Task: estimate the transition-state theory with Eckart tunneling on PW6B95-D3(BJ)//ωB97X-D3(BJ) result for the gas-phase protolysis MoH2Cp2 + (CH3)2NNH2 → MoH(CH3N(CH3)NH)Cp2 + H2 (remark: the same calculation in ωB97M-V missed its lab check on rates).
Answer: log₁₀[k∞(100 °C)/(cm³ molec⁻¹ s⁻¹)] -51.5, log₁₀[k∞(200 °C)/(cm³ molec⁻¹ s⁻¹)] -43.9, log₁₀[k∞(300 °C)/(cm³ molec⁻¹ s⁻¹)] -38.9 and log₁₀[k∞(400 °C)/(cm³ molec⁻¹ s⁻¹)] -35.4